First-principles data

When gallium incorporated at one Al lattice site 2.9 Å beneath the NiAl(100) surface (Al-terminated) is calculated with rev-vdW-DF2, the Δz of Ga from the topmost clean-surface atoms (positive outward) is -2.85 Å, the off-centre displacement of the gallium atom is 0.01 Å, the shortest Ga–Ni distance is 2.51 Å, the shortest Ga–Al distance is 2.87 Å, the Ga Bader charge is 0.16 e and the Δr_max (host atoms) is 0.03 Å.